DFT results

* orthorhombic CrCo₂Os [Cmcm, orthorhombic]: r²SCAN density of states at the Fermi energy 0.55 per eV per atom
* tetragonal Y₅Zr₄Co₄ [I4/m, tetragonal]: r²SCAN density of states at the Fermi energy 0.64 per eV per atom
* La4PtAu3 [Pmm2]: r²SCAN density of states at the Fermi energy 0.82 per eV per atom
* cubic LaYNi₄ [F-43m, cubic]: r²SCAN density of states at the Fermi energy 0.42 per eV per atom
* hexagonal VAlB₄ [P6/mmm, hexagonal]: r²SCAN density of states at the Fermi energy 0.16 per eV per atom
* Sr3CoMn2O9 [C2/m]: r²SCAN+U density of states at the Fermi energy 0.25 per eV per atom
* tetragonal Ca₂Ni₄InSn₃ [P-4m2, tetragonal]: r²SCAN density of states at the Fermi energy 0.59 per eV per atom
* orthorhombic Nb₆WMo₅ [Immm, orthorhombic]: r²SCAN density of states at the Fermi energy 0.56 per eV per atom
* Ti3TaC [C2/m]: r²SCAN density of states at the Fermi energy 1.02 per eV per atom
* orthorhombic Ta₃FeRu₄ [Pmmm, orthorhombic]: r²SCAN density of states at the Fermi energy 0.46 per eV per atom
* tetragonal LaIrPdP₂ [P4/nmm, tetragonal]: r²SCAN density of states at the Fermi energy 0.34 per eV per atom
* rhombohedral Ta₂V₃Mo [R-3m, rhombohedral]: r²SCAN density of states at the Fermi energy 0.33 per eV per atom